Calculated properties

Y2Co2In [Immm] by DFT-r2SCAN => average volume per atom 20.6 Å³/atom